Simulation summary

LaIrSi3(110) surface [#107]
functional: r2SCAN meta-GGA
E_surf: 1.40 J m⁻²

Sm11Rh4Hg9(110) surface [#65], differently terminated
functional: r2SCAN meta-GGA
E_surf: 0.97 J m⁻²

Hf3CuBe2Ge3(10-10) surface [#189]
functional: r2SCAN meta-GGA
E_surf: 2.01 J m⁻²

GaAlN2(10-13) surface [#156]
functional: r2SCAN meta-GGA
E_surf: 2.73 J m⁻²

TaNiB2(100) surface [#12], spin-paired calculation
functional: DFT (PBEsol)
E_surf: 2.84 J m⁻²

Al3SiCN3(10-10) surface [#156]
functional: r2SCAN meta-GGA
remark: may be polar
E_surf: 2.57 J m⁻²

FrPbF3 [R3m], (11-20) surface
functional: r2SCAN+rVV10
E_surf: 0.21 J m⁻²

Rb2BrCl5(120) surface [#26]
functional: r2SCAN+rVV10
E_surf: 0.24 J m⁻²